DFT results

* P63/mmc Cr2AlC(0001) on P-3m1 Sm2O2S(0001): r2SCAN+rVV10 shortest distance across 1.98 Å, interface dipole 1.86 eV